Computed values

Crystal	Space group	Case	Theory	Remark	Result
tetragonal ordered Ba0.5Ca0.5TiO3	P4/mmm, #123	shear strain of +5.4% between the [110] and [001] directions	r2SCAN+D3(BJ)-ATM	doubtful	direction-averaged hole mass mh (harmonic mean) 1.225 m₀
Mg2ZnO3	P-3m1	-	RPBE	-	formation energy -2.06 eV/atom